Y2SeS2 (Immm) / r²SCAN+rVV10 / r.m.s. amplitude of vibration of yttrium parallel to the a axis at 298 K: 0.081 Å / b-axis RMS displacement of Y at 298 K: 0.085 Å / root mean square atomic displacement (Y, ∥ c, 298 K): 0.097 Å / r.m.s. amplitude of vibration of selenium parallel to the a axis at 298 K: 0.080 Å / b-axis RMS displacement of Se at 298 K: 0.193 Å / root mean square atomic displacement (Se, ∥ c, 298 K): 0.090 Å
Ce2N2Se (P-3m1) / r²SCAN / root mean square atomic displacement (Ce, ∥ c, 298 K): 0.063 Å / √⟨u_⊥c²⟩ of Ce at 298 K: 0.065 Å / root mean square atomic displacement (N, ∥ c, 298 K): 0.079 Å / √⟨u_⊥c²⟩ of N at 298 K: 0.085 Å / root mean square atomic displacement (Se, ∥ c, 298 K): 0.075 Å / √⟨u_⊥c²⟩ of Se at 298 K: 0.083 Å
RbKZn2Sb2 (P-3m1) / r²SCAN+rVV10 / root mean square atomic displacement (Sb, ∥ c, 298 K): 0.159 Å / √⟨u_⊥c²⟩ of Sb at 298 K: 0.100 Å
MgNiSnO₄ (No. 74) / r²SCAN+U / r.m.s. amplitude of vibration of tin parallel to the a axis at 298 K: 0.064 Å / b-axis RMS displacement of Sn at 298 K: 0.052 Å / root mean square atomic displacement (Sn, ∥ c, 298 K): 0.059 Å / r.m.s. amplitude of vibration of oxygen parallel to the a axis at 298 K: 0.073 Å / b-axis RMS displacement of O at 298 K: 0.070 Å / root mean square atomic displacement (O, ∥ c, 298 K): 0.072 Å
BaDy2CuO5 (Pnma) / r²SCAN / r.m.s. amplitude of vibration of copper parallel to the a axis at 298 K: 0.068 Å / b-axis RMS displacement of Cu at 298 K: 0.063 Å / root mean square atomic displacement (Cu, ∥ c, 298 K): 0.070 Å / r.m.s. amplitude of vibration of oxygen parallel to the a axis at 298 K: 0.080 Å / b-axis RMS displacement of O at 298 K: 0.081 Å / root mean square atomic displacement (O, ∥ c, 298 K): 0.084 Å
BaSr3Si2 (Pmc21) / r²SCAN / r.m.s. amplitude of vibration of silicon parallel to the a axis at 298 K: 0.121 Å / b-axis RMS displacement of Si at 298 K: 0.117 Å / root mean square atomic displacement (Si, ∥ c, 298 K): 0.124 Å
SrSi7N10 (Pc) / r²SCAN / r.m.s. amplitude of vibration of strontium parallel to the a axis at 298 K: 0.136 Å / b-axis RMS displacement of Sr at 298 K: 0.100 Å / root mean square atomic displacement (Sr, ∥ c, 298 K): 0.168 Å / r.m.s. amplitude of vibration of silicon parallel to the a axis at 298 K: 0.055 Å / b-axis RMS displacement of Si at 298 K: 0.055 Å / root mean square atomic displacement (Si, ∥ c, 298 K): 0.052 Å
Cu₆TiMoSe₈ (No. 111) / r²SCAN / root mean square atomic displacement (Se, ∥ c, 298 K): 0.102 Å / √⟨u_⊥c²⟩ of Se at 298 K: 0.102 Å
RbNa₅Be₈O₁₁ (No. 2) / r²SCAN / r.m.s. amplitude of vibration of beryllium parallel to the a axis at 298 K: 0.078 Å / b-axis RMS displacement of Be at 298 K: 0.079 Å / root mean square atomic displacement (Be, ∥ c, 298 K): 0.099 Å / r.m.s. amplitude of vibration of oxygen parallel to the a axis at 298 K: 0.080 Å / b-axis RMS displacement of O at 298 K: 0.082 Å / root mean square atomic displacement (O, ∥ c, 298 K): 0.115 Å
InAlO₃ (No. 148) / r²SCAN / root mean square atomic displacement (In, ∥ c, 298 K): 0.062 Å / √⟨u_⊥c²⟩ of In at 298 K: 0.060 Å / root mean square atomic displacement (Al, ∥ c, 298 K): 0.062 Å / √⟨u_⊥c²⟩ of Al at 298 K: 0.059 Å / root mean square atomic displacement (O, ∥ c, 298 K): 0.070 Å / √⟨u_⊥c²⟩ of O at 298 K: 0.065 Å
K2AgP (Cmcm) / r²SCAN+rVV10 / r.m.s. amplitude of vibration of phosphorus parallel to the a axis at 298 K: 0.148 Å / b-axis RMS displacement of P at 298 K: 0.109 Å / root mean square atomic displacement (P, ∥ c, 298 K): 0.121 Å
FeOF (Pnma) / r²SCAN+U / r.m.s. amplitude of vibration of fluorine parallel to the a axis at 298 K: 0.089 Å / b-axis RMS displacement of F at 298 K: 0.093 Å / root mean square atomic displacement (F, ∥ c, 298 K): 0.093 Å
CuP₂O₆ (No. 15) / r²SCAN / r.m.s. amplitude of vibration of copper parallel to the a axis at 298 K: 0.112 Å / b-axis RMS displacement of Cu at 298 K: 0.075 Å / root mean square atomic displacement (Cu, ∥ c, 298 K): 0.083 Å / r.m.s. amplitude of vibration of phosphorus parallel to the a axis at 298 K: 0.096 Å / b-axis RMS displacement of P at 298 K: 0.072 Å / root mean square atomic displacement (P, ∥ c, 298 K): 0.084 Å
Sr₄BiO₆ (No. 167) / r²SCAN / root mean square atomic displacement (Sr, ∥ c, 298 K): 0.087 Å / √⟨u_⊥c²⟩ of Sr at 298 K: 0.095 Å / root mean square atomic displacement (Bi, ∥ c, 298 K): 0.063 Å / √⟨u_⊥c²⟩ of Bi at 298 K: 0.075 Å / root mean square atomic displacement (O, ∥ c, 298 K): 0.100 Å / √⟨u_⊥c²⟩ of O at 298 K: 0.122 Å
PdGaTeO₆ (No. 15) / r²SCAN / r.m.s. amplitude of vibration of tellurium parallel to the a axis at 298 K: 0.053 Å / b-axis RMS displacement of Te at 298 K: 0.051 Å / root mean square atomic displacement (Te, ∥ c, 298 K): 0.060 Å / r.m.s. amplitude of vibration of oxygen parallel to the a axis at 298 K: 0.072 Å / b-axis RMS displacement of O at 298 K: 0.071 Å / root mean square atomic displacement (O, ∥ c, 298 K): 0.078 Å
Sc₈Te (No. 189) / r²SCAN / root mean square atomic displacement (Sc, ∥ c, 298 K): 0.101 Å / √⟨u_⊥c²⟩ of Sc at 298 K: 0.089 Å / root mean square atomic displacement (Te, ∥ c, 298 K): 0.074 Å / √⟨u_⊥c²⟩ of Te at 298 K: 0.093 Å
SrMgBiF (No. 129) / r²SCAN+rVV10 / root mean square atomic displacement (F, ∥ c, 298 K): 0.116 Å / √⟨u_⊥c²⟩ of F at 298 K: 0.115 Å
HfFe4Al8 (I4/mmm) / r²SCAN / root mean square atomic displacement (Hf, ∥ c, 298 K): 0.067 Å / √⟨u_⊥c²⟩ of Hf at 298 K: 0.076 Å / root mean square atomic displacement (Fe, ∥ c, 298 K): 0.060 Å / √⟨u_⊥c²⟩ of Fe at 298 K: 0.062 Å / root mean square atomic displacement (Al, ∥ c, 298 K): 0.075 Å / √⟨u_⊥c²⟩ of Al at 298 K: 0.071 Å
CuAlP₂S₆ (No. 146) / r²SCAN+rVV10 / root mean square atomic displacement (S, ∥ c, 298 K): 0.138 Å / √⟨u_⊥c²⟩ of S at 298 K: 0.093 Å
Sc₃SiSe₂ (No. 15) / r²SCAN / r.m.s. amplitude of vibration of scandium parallel to the a axis at 298 K: 0.085 Å / b-axis RMS displacement of Sc at 298 K: 0.084 Å / root mean square atomic displacement (Sc, ∥ c, 298 K): 0.086 Å / r.m.s. amplitude of vibration of silicon parallel to the a axis at 298 K: 0.078 Å / b-axis RMS displacement of Si at 298 K: 0.077 Å / root mean square atomic displacement (Si, ∥ c, 298 K): 0.078 Å
Cs₂Sn(IO₃)₆ (No. 148) / r²SCAN / root mean square atomic displacement (Cs, ∥ c, 298 K): 0.117 Å / √⟨u_⊥c²⟩ of Cs at 298 K: 0.130 Å / root mean square atomic displacement (Sn, ∥ c, 298 K): 0.096 Å / √⟨u_⊥c²⟩ of Sn at 298 K: 0.092 Å / root mean square atomic displacement (I, ∥ c, 298 K): 0.107 Å / √⟨u_⊥c²⟩ of I at 298 K: 0.099 Å
NdTm3S6 (P21/m) / r²SCAN / r.m.s. amplitude of vibration of sulfur parallel to the a axis at 298 K: 0.084 Å / b-axis RMS displacement of S at 298 K: 0.085 Å / root mean square atomic displacement (S, ∥ c, 298 K): 0.083 Å
Nd₃Si₂O₈Cl (No. 62) / r²SCAN / r.m.s. amplitude of vibration of neodymium parallel to the a axis at 298 K: 0.065 Å / b-axis RMS displacement of Nd at 298 K: 0.069 Å / root mean square atomic displacement (Nd, ∥ c, 298 K): 0.066 Å / r.m.s. amplitude of vibration of silicon parallel to the a axis at 298 K: 0.066 Å / b-axis RMS displacement of Si at 298 K: 0.066 Å / root mean square atomic displacement (Si, ∥ c, 298 K): 0.059 Å
In₃Te₂Se (No. 139) / r²SCAN+rVV10 / root mean square atomic displacement (In, ∥ c, 298 K): 0.134 Å / √⟨u_⊥c²⟩ of In at 298 K: 0.124 Å / root mean square atomic displacement (Te, ∥ c, 298 K): 0.120 Å / √⟨u_⊥c²⟩ of Te at 298 K: 0.100 Å / root mean square atomic displacement (Se, ∥ c, 298 K): 0.113 Å / √⟨u_⊥c²⟩ of Se at 298 K: 0.134 Å